| Compound | Case | Theory | Remark | avg. out-of-plane polar cation–anion offset (bulk) [Å] |
|---|---|---|---|---|
| a shorted capacitor of wurtzite Ga0.67Sc0.33N (0001) between B-ended TiB2(0001) electrodes | 8 cation planes thick, ordered alloy with zigzag chains of the rarer cation, AlB2-type TiB2 strained to fit the film, single domain | r²SCAN+rVV10 | not checked against measurements | 0.58 |
| a shorted capacitor of wurtzite Al0.67Sc0.33N (0001) on Ti-ended TiN(111) and under W(110) | 8 cation planes thick, ordered alloy with zigzag chains of the rarer cation, rock-salt TiN and bcc W strained to fit the film, abrupt single-domain model, polarized away from the top interface | r²SCAN+rVV10 | not checked against measurements | 0.50 |
| T-phase (P4mm) KNbO3 (001) layer between two grounded V (001) contacts | 16 cation planes thick, ending in NbO2 below and KO above, bcc V strained to fit the film, abrupt single-domain model, polarized away from the top interface, reached by spontaneous reversal from the opposite polarity | r²SCAN+rVV10 | not checked against measurements | 0.14 |
| a shorted capacitor of tetragonal (P4mm) PbZr0.5Ti0.5O3 (001) between Rh(001) electrodes | 17 cation planes thick, ending in PbO, ordered alloy, fcc Rh strained to fit the film, single domain | r²SCAN+rVV10 | not checked against measurements | 0.42 |
| shorted FeCAP made of (001)-oriented Pca21 Hf0.5Zr0.5O2 and Mo(110) electrodes | 8 cation planes thick, ordered alloy, bcc Mo strained to fit the film, single domain, polarization counted from cubic fluorite, with Sn in place of all the outermost cations at its top interface, polarized toward the top interface | r²SCAN+rVV10 | not checked against measurements | 0.29 |